formula  symmetry  system  method  remark  result
titanium disilicide  Cmcm, no. 63  interstitial S atom, additional low-energy S_i geometry, neighbours Si ×3 and Ti ×2, nearest pristine-lattice Si site at 1.36 Å  DFT (r2SCAN)  -  Bader charge on S -1.81 e; V_Bader(S) 16.8 Å³
AlN2Ti  I41/amd, no. 141  S bound to the N vacancy, S, neighbours: 3×Al, 3×Ti, 2×N  DFT (r2SCAN)  -  Bader charge on S -1.61 e; V_Bader(S) 16.7 Å³
titanium mononitride  Fm-3m, no. 225  cleavage fracture on a (100) plane decorated with S_N substitutional defects, S sheet, 2.79 per nm² or 1 per 4 primitive cells of the plane, charge-balanced cell, cut between atomic planes 2.12 Å apart, Ti and N outermost on either side, post-cleavage relaxed surface with S  DFT (r2SCAN)  -  Bader charge on S -1.27 e; minimum S-Ti distance 2.529 Å; height h_S above the highest host surface atom 1.12 Å
4H-SiC  P63mc  O on C's site next to S on C's site, 4H polytype, charge +2, on the C site with 4 Si at 1.89 Å, atom: S with 4 Si at 2.17 to 2.46 Å and 1 O at 2.75 Å, part of the defect  DFT (r2SCAN)  -  ground-state partial charge on sulfur from Bader analysis -1.52 e
monoclinic hafnia  P21/c, no. 14  S substitutional on O, charge +4, on the O site with 3 Hf at 2.04 to 2.14 Å, atom: S with 2 O at 1.63 to 1.68 Å and 4 Hf at 2.51 to 3.25 Å, part of the defect  DFT (r2SCAN)  metastable, as the same atoms form a lower defect  ground-state partial charge on sulfur from Bader analysis 1.00 e
clean anatase TiO2(101)  -  S atom (bonded to H and C, and to Ti of the surface) of intact adsorbed MeSH, 0.86 nm⁻² coverage  r2SCAN on r2SCAN+rVV10 geometries  -  Bader effective charge of sulfur in the ground state -0.04 e; atoms-in-molecules (AIM) charge on S with the core vacancy present and its charge counted -0.06 e; number of electrons gained by the adsorbate on core-hole formation from Bader analysis, which overestimates the charge transfer 0.18
titanium monocarbide  Fm-3m, no. 225  S bound to the C vacancy, S adjacent to 6 Ti  DFT (r2SCAN)  -  Bader charge on S -1.24 e; V_Bader(S) 16.0 Å³
clean Ta(110)  -  S atom (bonded to H and C, and to 2 Ta of the surface) of intact adsorbed EtSH, 0.81 nm⁻² coverage  r2SCAN on r2SCAN+rVV10 geometries  at best metastable, as a reacted form is lower  Bader effective charge of sulfur in the ground state -0.35 e; atoms-in-molecules (AIM) charge on S with the core vacancy present and its charge counted -0.48 e; number of electrons gained by the adsorbate on core-hole formation from Bader analysis, which overestimates the charge transfer 0.74